[r2SCAN] LaCuO2 in P63/mmc: CBM effective mass = 0.86 m0
[r2SCAN] CsKCdO2 in C2/m: CBM effective mass = 0.33 m0
[r2SCAN] Zn2HgSe3 in #44: CBM effective mass = 0.08 m0
[PBEsol] Ba2SeH2 in I4/mmm: CBM effective mass = 0.45 m0